Computed values

crystal	space group	system	method	remark	result
ordered Sn0.0625Si0.4375Ge0.5	Pmm2, #25	neutral Si-on-Ge antisite defect (Si_Ge) (site 3 of 6), 32-atom supercell, elemental reference states	DFT-LDA	doubtful: it includes the strain energy of another functional's geometry	ΔE_f 0.03 eV
CoIr3La2Si4	P-4m2, #115	substitutional Ba on the La site (Ba_La), 1/6 substitution	MACE-MPA-0 (machine-learned potential)	-	substitutional energy 1.97 eV
BiSbSeTe2	R-3m, #166	atomically thin sheet, 3L	MS0	-	reciprocal of the direction-averaged inverse hole effective mass 0.578 m_0
CdI2O2Pb2	C2/m, #12	atomically thin sheet, 1L	HISS	doubtful	reciprocal of the direction-averaged inverse hole effective mass 0.690 m_0
Pb5STe4	R-3m	(11-20) surface, 4.5 Å film	rSCAN	doubtful: it includes the strain energy of another functional's geometry	surface energy σ 0.21 J/m²
(001)-oriented Au3CuIn surface	Pmmn, #59	15.6 Å slab	DFT (PBEsol)	-	density of electronic states g(E) within roughly 0.2 eV on either side of the Fermi level 0.435 states/eV per atom
Cd4Mg2SeTe5	Pmm2, #25	substitutional Li on the Mg site (Li_Mg) (site 2 of 2), 1/4 substitution	PET-OMat-S (machine-learned potential)	-	substitutional energy 0.66 eV
Rh2In2Sn	P4/mbm	(100) surface, 3.5 Å film	rev-vdW-DF2	-	density of electronic states g(E) within roughly 0.2 eV on either side of the Fermi level 0.817 states/eV per atom